Simulation summary

orthorhombic Cr1 Mo2 Os6 Si3 (space group #71) was studied in r2SCAN meta-GGA, where its formation energy from the elements equals 0.01 eV per atom.
Y3Pt2Ga (space group P4/mmm) was studied in HSE06 hybrid DFT, where its formation energy from the elements equals -1.12 eV per atom.